1. V3Se4 in C2/m, alternating spin-up and spin-down (010) planes: vdW-DF-cx (remark: doubtful: it includes the strain energy of another functional's geometry) energy relative to the ferromagnetic start 0.59 meV per V atom
2. VTaO4 in I-4m2, spins alternating (110) planes: r²SCAN (remark: doubtful: it includes the strain energy of another functional's geometry) energy relative to the ferromagnetic start 119.0 meV per V atom